First-principles data

At the r2SCAN+rVV10 level, H2O adsorbed on a full inhibitor layer of isopropanol (bound by iPrOH → C3H7O* + ½ H2; 3.8 per nm²) on clean ruthenium (0001) surface (surface cell area 1.57 nm²) (remark: includes a rearrangement of the surface) shows a minimum O(molecule)–Ru(surface) distance of 2.17 Å, a minimum H(molecule)–O(surface) distance of 1.40 Å, a relative lengthening of the molecule's most elongated O-H bond upon adsorption of 11 % and a Q_Bader(adsorbate) of 0.02 e.